DFT results

Task: estimate the PBEsol result for CoFe (space group Pm-3m) (+3% uniaxial strain along [111], other dimensions held).
Answer: net spin moment 2.24 μ_B/atom
As measured, unstrained CoFe (ordered CsCl type, Pm-3m) has a saturation moment per atom of 2.5 μB (298 K, atomically ordered, approximate value).

Task: estimate the PBE+U result for CaAgVF6 (space group P-31c).
Answer: net spin moment 0.22 μ_B/atom